Relaxed structures from a DFT study of interstitial O near the interface of SiO2 on the polar faces of 4H-SiC

They can include metastable forms and reference structures, such as a clean host or a free molecule. Learned potentials proposed many of the starting structures, and made any amorphous part.

A periodic cell (C91H8O64Si120, charge -2), relaxed in r2SCAN:
283
Lattice="11.0972 0 0 -0.4268 11.089 0 -0.8096 0.6209 25.9901" pbc="T T T"
C 4.052 4.628 0.499
C 4.93 1.628 0.64
C 3.155 7.614 0.611
C 10.845 0.104 0.748
C 7.957 1.033 0.731
C 0.962 5.292 0.719
C 6.146 6.856 0.691
C 8.266 9.017 0.693
C 1.881 2.374 0.751
C 10.009 3.039 0.783
C 7.027 3.882 0.771
C 9.179 6.061 0.8
C 0.176 8.283 0.795
C 5.296 9.808 0.773
C 2.316 10.553 0.752
Si 3.623 2.891 1.218
Si 2.745 5.846 1.156
Si 6.591 2.166 1.337
Si 5.728 5.123 1.278
Si 7.844 7.314 1.334
Si 4.862 8.076 1.311
Si 1.89 8.81 1.327
Si 7.028 10.311 1.253
Si 4.029 11.037 1.349
Si 1.452 0.65 1.361
Si 0.599 3.571 1.371
Si 8.736 4.31 1.372
Si -0.232 6.579 1.422
Si 9.975 9.494 1.356
Si 9.633 1.353 1.482
C 2.745 5.836 3.121
C 6.591 2.145 3.23
C 3.616 2.892 3.156
C 5.724 5.105 3.187
C 7.87 7.311 3.225
C 4.871 8.065 3.206
C 1.901 8.799 3.224
C 9.995 9.514 3.248
C 7.029 10.305 3.183
C 4.032 11.03 3.235
C 1.464 0.662 3.251
C 9.598 1.38 3.323
C 0.616 3.601 3.256
C 8.732 4.351 3.252
C -0.225 6.565 3.281
Si 3.181 1.172 3.847
Si 5.306 3.381 3.834
Si 2.337 4.119 3.813
Si 7.434 5.588 3.844
Si 4.444 6.335 3.814
Si 1.493 7.066 3.842
Si 6.586 8.564 3.824
Si 6.168 0.422 3.852
Si 0.207 1.888 3.911
Si 8.296 2.626 3.88
Si 10.442 4.838 3.882
Si 9.577 7.798 3.877
Si 3.602 9.3 3.855
Si 0.614 10.02 3.869
Si 8.722 10.743 3.888
C 6.168 0.412 5.749
C 5.311 3.376 5.739
C 2.341 4.12 5.73
C 7.44 5.591 5.74
C 4.452 6.339 5.723
C 1.491 7.069 5.743
C 6.587 8.56 5.73
C 3.182 1.168 5.754
C 0.199 1.892 5.789
C 8.295 2.627 5.764
C 10.441 4.845 5.764
C 9.582 7.802 5.764
C 3.605 9.299 5.754
C 0.619 10.024 5.768
C 8.722 10.749 5.773
Si 1.48 0.663 6.401
Si 9.577 1.391 6.384
Si 6.584 2.133 6.376
Si 3.611 2.888 6.384
Si 0.638 3.624 6.379
Si 8.726 4.357 6.37
Si 5.728 5.107 6.359
Si 2.761 5.84 6.38
Si -0.218 6.574 6.369
Si 7.862 7.323 6.36
Si 4.882 8.063 6.369
Si 1.906 8.794 6.387
Si 10.008 9.527 6.396
Si 7.013 10.273 6.393
Si 4.035 11.022 6.388
C 8.73 4.356 8.246
C 5.726 5.11 8.243
C -0.213 6.58 8.245
C 7.861 7.331 8.237
C 1.48 0.668 8.29
C 9.576 1.39 8.256
C 6.581 2.125 8.26
C 3.614 2.884 8.284
C 0.644 3.627 8.257
C 2.759 5.841 8.279
C 4.886 8.063 8.265
C 1.907 8.796 8.278
C 10.011 9.533 8.28
C 7.014 10.278 8.286
C 4.035 11.019 8.286
Si 6.993 3.857 8.844
Si 9.162 6.113 8.833
Si 7.874 0.916 8.923
Si 4.883 1.65 8.947
Si 1.91 2.4 8.929
Si 10.039 3.105 8.856
Si 4.034 4.608 8.924
Si 1.053 5.346 8.916
Si 6.163 6.831 8.896
Si 3.189 7.566 8.925
Si 0.199 8.3 8.908
Si 8.296 9.045 8.91
Si 5.309 9.782 8.93
Si 2.333 10.521 8.923
Si -0.664 11.265 8.913
C 10.051 3.095 10.715
C 6.985 3.849 10.692
C 9.163 6.12 10.679
C 7.879 0.922 10.83
C 1.908 2.411 10.831
C 4.039 4.61 10.828
C 1.053 5.344 10.822
C 6.166 6.831 10.79
C 3.195 7.569 10.829
C 0.197 8.296 10.795
C 8.296 9.046 10.801
C 5.311 9.784 10.832
C 2.33 10.524 10.808
C -0.667 11.275 10.8
C 4.88 1.65 10.874
Si 8.733 4.355 11.117
Si 1.474 0.675 11.419
Si 5.772 5.094 11.405
Si -0.256 6.562 11.412
Si 7.882 7.3 11.405
Si 1.899 8.801 11.439
Si 10.016 9.544 11.41
Si 9.588 1.425 11.471
Si 6.607 2.164 11.467
Si 3.601 2.903 11.515
Si 0.605 3.623 11.469
Si 2.766 5.845 11.471
Si 4.903 8.062 11.489
Si 7.021 10.28 11.461
Si 4.025 10.997 11.501
C 8.74 4.339 12.838
C 1.48 0.679 13.266
C 5.817 5.082 13.278
C -0.282 6.535 13.306
C 7.903 7.271 13.29
C 1.881 8.8 13.31
C 10.021 9.56 13.268
C 7.021 10.281 13.341
C 9.588 1.45 13.441
C 6.622 2.179 13.39
C 0.566 3.628 13.413
C 2.785 5.862 13.37
C 4.922 8.057 13.428
C 4.024 10.98 13.418
C 3.582 2.925 13.469
Si 7.639 5.44 13.818
Si 8.358 2.88 13.903
Si 10.195 4.796 13.869
Si 1.422 7.077 13.919
Si 9.596 7.819 13.868
Si 0.618 10.052 13.906
Si 6.174 0.432 14.001
Si 3.166 1.148 13.977
Si 0.233 1.874 14.006
Si 5.349 3.414 13.98
Si 4.559 6.3 13.95
Si 6.673 8.529 14.001
Si 8.731 10.768 13.959
Si 2.242 4.204 14.067
Si 3.556 9.215 14.081
C 8.721 4.41 15.166
H 1.263 7.147 15.365
O 9.549 7.941 15.481
O 0.671 10.234 15.54
O 6.07 0.469 15.606
O 2.963 1.033 15.598
O 5.512 3.623 15.6
O 4.8 6.152 15.567
O 7.009 8.557 15.612
O 8.742 10.5 15.569
O 0.457 1.681 15.651
O 1.965 4.509 15.669
O 3.318 8.943 15.686
Si 8.51 8.991 16.209
Si 1.541 0.557 16.258
H 8.7 4.456 16.252
Si 5.182 4.902 16.553
H 10.417 1.891 17.106
Si 2.385 5.149 17.126
O 2.451 6.762 17.11
Si 6.24 0.744 17.197
Si 3.067 8.279 17.193
O 7.465 1.779 17.357
O 3.855 4.547 17.395
O 6.271 5.251 17.665
O 8.831 8.987 17.725
O 1.693 0.444 17.837
O 4.895 1.481 17.761
O 10.041 1.578 17.935
O 4.524 8.215 17.851
O 6.066 10.389 17.862
O 2.022 9.123 18.087
O 1.494 4.574 18.341
Si 8.634 2.18 18.424
O 8.735 3.803 18.494
O 8.81 6.515 18.588
Si 5.677 9.022 18.686
O 6.84 7.98 18.972
Si 1.422 10.353 19.005
Si 4.562 2.229 19.171
Si 8.562 8.164 19.164
O 2.995 2.616 19.323
Si 5.929 5.06 19.285
O 5.464 3.515 19.438
Si 8.721 5.168 19.416
Si 1.871 3.711 19.685
H 4.872 5.962 19.735
O 0.035 10.258 19.743
O 8.229 1.481 19.815
O 4.94 9.543 20.027
O 9.978 8.047 20.058
O 0.523 3.014 20.238
O 7.264 5.186 20.17
O 8.315 9.565 20.163
O 2.565 10.649 20.155
O 4.998 1.167 20.299
O 9.852 4.947 20.562
Si 9.898 9.645 20.733
Si 4.107 10.751 20.659
O 2.415 4.697 20.889
Si 8.768 1.179 21.316
Si -0.556 3.678 21.277
O 9.484 11.181 21.519
O 9.441 2.625 21.761
O 1.07 6.789 21.76
O 7.391 0.966 22.24
Si 1.613 5.324 22.161
O -0.394 9.127 22.169
O 4.535 10.691 22.233
O 0.372 4.305 22.495
Si 0.11 7.723 22.682
Si 5.661 11.541 23.041
O 9.952 6.776 23.18
O 2.514 5.538 23.512
O 5.246 1.576 23.845
O 1.074 7.947 24.034
O 8.802 4.472 24.127
O 4.088 3.699 24.224
O 9.772 2.035 24.32
O 5.079 5.974 24.317
O 3.903 8.148 24.264
O 6.659 8.237 24.282
O 2.409 10.111 24.345
O 6.156 10.658 24.311
O 0.007 11.233 24.348
O 2.628 1.577 24.369
Si 9.596 5.883 24.446
O 8.708 10.357 24.352
Si 3.659 5.179 24.585
Si 4.084 2.197 24.732
Si 2.394 8.54 24.726
Si 5.3 7.506 24.804
Si 7.305 9.667 24.817
Si 9.631 11.616 24.849
Si 1.506 11.309 24.889
Si 8.796 3.118 25.033
O 7.446 2.136 25.33
O -0.099 5.641 25.287
O 8.572 6.786 25.351
H 0.989 3.009 25.646
H 6.246 4.49 25.666
H -0.647 8.852 25.689
H 4.456 10.443 25.67

A periodic cell (C91H8O64Si120), relaxed in r2SCAN:
283
Lattice="11.0972 0 0 -0.4268 11.089 0 -0.8096 0.6209 25.9901" pbc="T T T"
C 4.049 4.632 0.515
C 3.163 7.634 0.629
C 7.939 1.048 0.731
C 4.891 1.648 0.699
C 0.963 5.303 0.728
C 6.142 6.864 0.705
C 8.254 9.032 0.693
C 10.836 0.118 0.756
C 1.868 2.389 0.773
C 10 3.052 0.776
C 7.017 3.892 0.778
C 9.174 6.07 0.804
C 0.172 8.291 0.8
C 5.291 9.825 0.776
C 2.298 10.562 0.764
Si 2.744 5.859 1.169
Si 3.599 2.909 1.268
Si 5.726 5.132 1.299
Si 7.841 7.325 1.344
Si 4.868 8.092 1.333
Si 1.882 8.821 1.345
Si 7.02 10.326 1.266
Si 1.441 0.666 1.382
Si 6.576 2.18 1.355
Si 0.588 3.583 1.386
Si 8.725 4.32 1.381
Si -0.236 6.588 1.43
Si 9.968 9.503 1.366
Si 4.013 11.042 1.373
Si 9.617 1.368 1.488
C 2.742 5.847 3.125
C 6.584 2.154 3.239
C 3.604 2.905 3.182
C 5.719 5.113 3.197
C 7.868 7.321 3.228
C 4.87 8.076 3.216
C 1.896 8.807 3.232
C 7.024 10.315 3.187
C 4.023 11.035 3.248
C 1.457 0.671 3.261
C 9.591 1.391 3.324
C 0.607 3.613 3.264
C 8.727 4.359 3.256
C -0.229 6.574 3.285
C 9.99 9.524 3.251
Si 5.3 3.39 3.848
Si 2.327 4.132 3.828
Si 4.441 6.344 3.823
Si 1.488 7.074 3.849
Si 6.585 8.573 3.832
Si 6.162 0.43 3.861
Si 3.173 1.18 3.861
Si 0.199 1.898 3.919
Si 8.29 2.635 3.887
Si 10.435 4.847 3.889
Si 7.431 5.596 3.851
Si 9.575 7.807 3.882
Si 3.597 9.307 3.868
Si 0.609 10.028 3.877
Si 8.718 10.753 3.893
C 5.308 3.382 5.746
C 2.336 4.129 5.737
C 7.438 5.597 5.743
C 4.449 6.345 5.727
C 1.489 7.075 5.746
C 6.587 8.567 5.733
C 6.166 0.418 5.753
C 3.179 1.174 5.762
C 0.196 1.899 5.793
C 8.293 2.634 5.768
C 10.438 4.852 5.768
C 9.581 7.809 5.766
C 3.603 9.304 5.761
C 0.617 10.031 5.772
C 8.72 10.757 5.775
Si 1.476 0.67 6.403
Si 9.575 1.397 6.385
Si 6.583 2.139 6.377
Si 3.608 2.895 6.387
Si 0.634 3.631 6.382
Si 8.724 4.363 6.372
Si 5.726 5.113 6.36
Si 2.758 5.846 6.383
Si -0.22 6.58 6.37
Si 7.863 7.329 6.36
Si 4.882 8.068 6.369
Si 1.903 8.799 6.388
Si 10.007 9.533 6.397
Si 7.013 10.279 6.393
Si 4.033 11.027 6.39
C 8.732 4.36 8.25
C 5.728 5.113 8.243
C -0.212 6.584 8.247
C 7.865 7.334 8.236
C 1.479 0.673 8.292
C 9.578 1.394 8.258
C 6.583 2.129 8.259
C 3.613 2.888 8.286
C 0.644 3.631 8.26
C 2.76 5.844 8.28
C 4.889 8.066 8.264
C 1.907 8.799 8.279
C 10.012 9.538 8.281
C 7.016 10.282 8.284
C 4.035 11.024 8.285
Si 6.995 3.86 8.839
Si 9.165 6.117 8.83
Si 7.876 0.92 8.915
Si 4.884 1.655 8.938
Si 1.91 2.404 8.927
Si 10.04 3.109 8.853
Si 4.035 4.611 8.919
Si 1.054 5.349 8.914
Si 6.168 6.832 8.886
Si 3.19 7.568 8.915
Si 0.199 8.303 8.902
Si 8.299 9.048 8.903
Si 5.311 9.787 8.919
Si 2.332 10.526 8.915
Si -0.663 11.268 8.91
C 10.057 3.097 10.715
C 6.992 3.849 10.69
C 9.169 6.121 10.679
C 7.884 0.924 10.825
C 1.912 2.411 10.834
C 4.043 4.611 10.826
C 1.056 5.344 10.825
C 6.176 6.828 10.78
C 3.199 7.568 10.819
C 0.198 8.296 10.793
C 8.301 9.046 10.799
C 5.316 9.786 10.821
C 2.332 10.526 10.803
C -0.663 11.275 10.802
C 4.885 1.654 10.866
Si 8.738 4.356 11.109
Si 1.477 0.676 11.414
Si 5.778 5.093 11.391
Si -0.251 6.564 11.407
Si 7.889 7.3 11.393
Si 1.903 8.8 11.417
Si 10.019 9.543 11.402
Si 7.026 10.281 11.44
Si 9.592 1.428 11.456
Si 6.612 2.165 11.452
Si 3.606 2.902 11.504
Si 0.609 3.623 11.464
Si 2.77 5.846 11.459
Si 4.913 8.057 11.453
Si 4.029 11.002 11.474
C 8.749 4.341 12.833
C 1.484 0.676 13.272
C 5.825 5.078 13.271
C -0.275 6.537 13.313
C 7.912 7.271 13.292
C 1.892 8.796 13.29
C 10.026 9.558 13.272
C 7.031 10.281 13.328
C 9.592 1.455 13.433
C 6.629 2.176 13.385
C 0.573 3.625 13.422
C 2.793 5.859 13.366
C 4.94 8.048 13.383
C 4.032 10.983 13.394
C 3.591 2.919 13.469
Si 7.645 5.439 13.806
Si 8.364 2.881 13.889
Si 10.203 4.794 13.864
Si 4.567 6.298 13.921
Si 1.434 7.076 13.907
Si 9.605 7.817 13.863
Si 0.631 10.041 13.888
Si 8.739 10.781 13.932
Si 6.18 0.427 13.964
Si 3.172 1.143 13.968
Si 0.232 1.871 14.003
Si 5.358 3.411 13.963
Si 6.673 8.529 13.963
Si 3.586 9.212 13.995
Si 2.256 4.196 14.053
C 8.725 4.408 15.158
H 1.283 7.159 15.356
O 9.541 7.958 15.496
O 0.69 10.195 15.536
O 6.069 0.426 15.582
O 2.962 1.019 15.601
O 5.531 3.62 15.595
O 4.807 6.159 15.553
O 6.993 8.578 15.598
O 3.422 8.902 15.601
O 8.742 10.534 15.566
O 0.427 1.643 15.666
O 2.003 4.486 15.671
Si 8.488 9.025 16.137
Si 1.535 0.532 16.223
H 8.705 4.448 16.243
Si 5.204 4.907 16.521
Si 6.223 0.767 17.139
H 10.367 1.683 17.146
Si 2.424 5.135 17.106
O 2.507 6.753 17.1
Si 3.235 8.207 17.056
O 7.448 1.81 17.297
O 3.899 4.552 17.408
O 4.884 1.496 17.709
O 6.292 5.273 17.653
O 4.698 8.114 17.721
O 8.739 9 17.709
O 1.206 11.476 17.826
O 6.075 10.439 17.891
O 9.977 1.49 18.009
O 2.365 9.183 17.982
O 1.52 4.605 18.339
Si 8.584 2.182 18.388
O 8.764 3.802 18.48
O 8.933 6.513 18.637
Si 5.604 9.076 18.643
Si 8.406 8.017 18.942
Si 1.593 10.27 18.864
Si 4.545 2.228 19.118
O 6.81 8.123 19.133
O 2.975 2.587 19.255
Si 5.898 5.043 19.251
O 5.466 3.5 19.427
Si 8.726 5.113 19.435
O 0.263 9.595 19.451
Si 1.874 3.692 19.65
H 4.867 5.962 19.724
O 8.041 1.573 19.792
O 4.783 9.531 19.946
O 7.258 5.22 20.116
O 4.973 1.152 20.235
O 0.497 3.018 20.181
O 2.48 10.703 20.164
O 9.105 8.566 20.282
O 9.856 4.965 20.575
Si 4.04 10.773 20.643
Si -0.772 9.532 20.671
O 9.884 11.112 20.842
O 2.454 4.599 20.894
Si -0.54 3.669 21.258
Si 8.389 1.439 21.352
O 9.4 2.65 21.705
O 8.688 11.085 21.707
O 1.109 6.668 21.762
O -0.13 8.978 22.039
Si 1.67 5.206 22.183
O 4.485 10.698 22.197
O 7.057 1.336 22.262
O 0.391 4.222 22.484
Si 0.246 7.599 22.765
Si 5.523 11.57 23.097
O 9.998 6.784 23.199
O 2.526 5.445 23.532
O 5.076 1.407 24.038
O 8.827 4.466 24.101
O 1.172 7.9 24.06
O 6.241 10.642 24.18
O 9.718 2.013 24.292
O 4.168 3.686 24.258
O 5.059 5.999 24.314
O 3.943 8.218 24.273
O 6.675 8.226 24.294
O 2.374 10.144 24.339
O -0.018 11.233 24.324
O 2.521 1.652 24.422
O 8.748 10.316 24.379
Si 9.598 5.876 24.471
Si 3.684 5.156 24.627
Si 3.987 2.219 24.838
Si 5.309 7.517 24.83
Si 2.448 8.587 24.775
Si 7.325 9.654 24.821
Si 1.468 11.335 24.914
Si 9.617 11.617 24.878
Si 8.779 3.12 25.038
O 7.414 2.156 25.323
O -0.089 5.655 25.288
O 8.565 6.776 25.348
H 0.987 3.027 25.669
H 6.237 4.494 25.674
H -0.653 8.865 25.695
H 4.448 10.466 25.672

A periodic cell (C91H8O64Si120), relaxed in r2SCAN:
283
Lattice="11.0972 0 0 -0.4268 11.089 0 -0.8096 0.6209 25.9901" pbc="T T T"
C 4.06 4.63 0.511
C 4.927 1.631 0.646
C 3.169 7.621 0.624
C 7.958 1.036 0.73
C 0.97 5.297 0.722
C 6.156 6.858 0.696
C 8.273 9.022 0.695
C 10.847 0.108 0.754
C 1.884 2.378 0.755
C 10.012 3.047 0.777
C 7.031 3.885 0.772
C 9.181 6.062 0.81
C 0.181 8.284 0.796
C 5.3 9.812 0.779
C 2.314 10.555 0.753
Si 3.623 2.894 1.235
Si 2.752 5.849 1.168
Si 6.593 2.17 1.342
Si 5.737 5.125 1.292
Si 7.852 7.316 1.347
Si 4.876 8.081 1.329
Si 1.893 8.813 1.337
Si 7.031 10.316 1.265
Si 1.456 0.657 1.372
Si 0.604 3.575 1.377
Si 8.736 4.312 1.384
Si -0.227 6.581 1.429
Si 9.981 9.495 1.369
Si 4.03 11.038 1.357
Si 9.631 1.361 1.488
C 2.75 5.839 3.122
C 6.594 2.146 3.23
C 3.619 2.894 3.161
C 5.729 5.107 3.192
C 7.875 7.314 3.229
C 4.877 8.067 3.213
C 1.904 8.8 3.227
C 7.033 10.307 3.186
C 4.033 11.031 3.237
C 1.467 0.664 3.254
C 9.601 1.383 3.323
C 0.618 3.605 3.256
C 8.735 4.351 3.257
C -0.222 6.567 3.283
C 9.999 9.517 3.252
Si 5.309 3.382 3.839
Si 2.34 4.121 3.818
Si 4.448 6.336 3.82
Si 1.496 7.067 3.847
Si 6.591 8.566 3.832
Si 6.17 0.424 3.855
Si 3.184 1.174 3.852
Si 0.209 1.891 3.915
Si 8.298 2.628 3.885
Si 10.445 4.839 3.886
Si 7.438 5.59 3.851
Si 9.581 7.8 3.883
Si 3.606 9.302 3.86
Si 0.618 10.022 3.874
Si 8.726 10.746 3.892
C 6.171 0.413 5.749
C 5.314 3.377 5.74
C 2.344 4.121 5.731
C 7.443 5.592 5.743
C 4.455 6.339 5.725
C 1.494 7.069 5.744
C 6.591 8.561 5.733
C 3.185 1.169 5.756
C 0.201 1.893 5.79
C 8.298 2.628 5.766
C 10.444 4.845 5.766
C 9.586 7.803 5.766
C 3.608 9.3 5.756
C 0.622 10.025 5.77
C 8.725 10.751 5.774
Si 1.482 0.665 6.4
Si 9.58 1.392 6.384
Si 6.587 2.134 6.375
Si 3.614 2.889 6.384
Si 0.641 3.625 6.379
Si 8.729 4.357 6.371
Si 5.73 5.107 6.36
Si 2.764 5.84 6.38
Si -0.215 6.574 6.37
Si 7.866 7.324 6.361
Si 4.886 8.063 6.369
Si 1.908 8.794 6.386
Si 10.011 9.528 6.396
Si 7.016 10.274 6.392
Si 4.038 11.023 6.387
C 8.733 4.356 8.249
C 5.728 5.109 8.245
C -0.211 6.579 8.247
C 7.864 7.33 8.238
C 1.482 0.668 8.29
C 9.579 1.39 8.257
C 6.583 2.126 8.259
C 3.616 2.884 8.284
C 0.646 3.626 8.259
C 2.761 5.839 8.28
C 4.889 8.062 8.265
C 1.909 8.794 8.277
C 10.013 9.533 8.28
C 7.017 10.278 8.284
C 4.038 11.019 8.284
Si 6.995 3.857 8.84
Si 9.164 6.112 8.83
Si 7.876 0.916 8.915
Si 4.885 1.651 8.94
Si 1.913 2.4 8.925
Si 10.041 3.105 8.852
Si 4.035 4.606 8.921
Si 1.055 5.345 8.912
Si 6.166 6.829 8.891
Si 3.191 7.563 8.918
Si 0.2 8.299 8.902
Si 8.298 9.044 8.905
Si 5.312 9.782 8.922
Si 2.335 10.52 8.913
Si -0.662 11.264 8.908
C 10.054 3.095 10.714
C 6.988 3.848 10.692
C 9.164 6.119 10.68
C 7.879 0.921 10.826
C 1.912 2.408 10.833
C 4.04 4.608 10.831
C 1.055 5.343 10.824
C 6.169 6.829 10.789
C 3.196 7.564 10.825
C 0.196 8.294 10.793
C 8.298 9.044 10.801
C 5.313 9.783 10.827
C 2.333 10.52 10.8
C -0.664 11.272 10.799
C 4.883 1.651 10.872
Si 8.735 4.354 11.111
Si 1.48 0.669 11.405
Si 5.774 5.092 11.398
Si -0.255 6.56 11.405
Si 7.884 7.298 11.397
Si 1.901 8.797 11.421
Si 10.016 9.541 11.402
Si 7.023 10.279 11.447
Si 9.588 1.423 11.452
Si 6.609 2.164 11.457
Si 3.604 2.901 11.512
Si 0.608 3.622 11.459
Si 2.766 5.841 11.466
Si 4.904 8.059 11.469
Si 4.026 10.997 11.481
C 8.742 4.339 12.836
C 1.488 0.667 13.259
C 5.818 5.081 13.278
C -0.283 6.533 13.308
C 7.902 7.271 13.295
C 1.884 8.794 13.295
C 10.018 9.555 13.272
C 7.024 10.281 13.339
C 9.588 1.449 13.427
C 6.625 2.178 13.39
C 0.569 3.624 13.413
C 2.784 5.856 13.379
C 4.921 8.055 13.412
C 4.027 10.98 13.401
C 3.587 2.921 13.486
Si 7.639 5.438 13.812
Si 8.362 2.878 13.893
Si 10.198 4.791 13.863
Si 4.558 6.3 13.934
Si 1.422 7.074 13.908
Si 9.598 7.814 13.862
Si 0.621 10.037 13.886
Si 8.734 10.777 13.94
Si 6.172 0.432 13.972
Si 3.17 1.141 13.972
Si 0.235 1.863 13.962
Si 5.357 3.416 13.981
Si 6.663 8.527 13.975
Si 3.561 9.22 14.035
Si 2.243 4.195 14.069
C 8.724 4.405 15.162
H 1.252 7.161 15.352
O 9.536 7.948 15.494
O 0.671 10.192 15.535
O 6.049 0.461 15.589
O 2.969 0.997 15.604
O 0.458 1.632 15.609
O 5.548 3.64 15.612
O 4.806 6.173 15.563
O 6.986 8.569 15.61
O 8.738 10.521 15.574
O 1.957 4.483 15.691
O 3.333 8.97 15.656
Si 8.485 9.011 16.144
Si 1.535 0.521 16.221
H 8.714 4.44 16.249
Si 5.195 4.927 16.537
H -0.083 2.608 16.764
Si 6.223 0.773 17.15
Si 2.404 5.157 17.116
O 2.464 6.77 17.069
Si 3.081 8.268 17.112
O 7.504 1.751 17.307
O 3.876 4.554 17.391
O -0.378 2.972 17.626
O 6.243 5.325 17.696
O 8.747 8.969 17.715
O 4.917 1.527 17.759
O 4.539 8.199 17.792
O 1.203 11.507 17.825
O 6.055 10.43 17.869
O 10.068 1.772 18.15
O 2.087 9.118 18.071
O 1.552 4.7 18.406
Si 8.518 2.208 18.473
Si 5.559 9.097 18.648
O 8.465 3.805 18.663
O 8.904 6.497 18.738
Si 1.464 10.336 18.944
Si 8.368 8.013 18.959
O 6.76 8.108 19.069
Si 4.541 2.263 19.162
O 2.97 2.628 19.273
Si 5.819 5.105 19.291
O 5.457 3.539 19.469
Si 8.599 5.134 19.573
O 0.045 10.026 19.646
Si 1.876 3.74 19.683
H 4.728 5.98 19.709
O 8.092 1.36 19.785
O 4.823 9.586 19.985
O 0.517 3.051 20.232
O 7.128 5.371 20.218
O 2.479 10.694 20.175
O 4.94 1.195 20.301
O 9.03 8.613 20.292
O 9.735 4.895 20.688
Si 4.032 10.796 20.678
Si 10.088 9.705 20.828
O 2.446 4.636 20.943
Si 8.646 1.153 21.291
Si -0.552 3.631 21.31
O 9.261 11 21.338
O 9.478 2.49 21.696
O 1.049 6.7 21.764
O -0.223 9.033 22.075
O 7.339 0.926 22.237
Si 1.634 5.248 22.209
O 4.493 10.689 22.229
O 0.367 4.243 22.523
Si 0.191 7.644 22.761
Si 5.605 11.521 23.082
O 9.957 6.809 23.205
O 2.501 5.519 23.549
O 5.218 1.572 23.853
O 8.83 4.46 24.095
O 1.135 7.925 24.053
O 4.091 3.7 24.221
O 9.766 2.031 24.304
O 5.071 5.984 24.312
O 3.935 8.181 24.266
O 6.677 8.236 24.276
O 2.389 10.116 24.333
O 8.697 10.378 24.326
O 6.141 10.635 24.309
O -0.006 11.228 24.329
O 2.612 1.582 24.365
Si 9.588 5.878 24.468
Si 3.67 5.175 24.619
Si 4.062 2.206 24.755
Si 5.318 7.508 24.818
Si 2.441 8.56 24.765
Si 7.309 9.664 24.833
Si 1.494 11.315 24.901
Si 9.627 11.624 24.879
Si 8.799 3.12 25.039
O 7.451 2.132 25.321
O -0.096 5.663 25.282
O 8.545 6.761 25.352
H 0.996 3.012 25.649
H 6.253 4.495 25.667
H -0.647 8.858 25.691
H 4.457 10.443 25.677
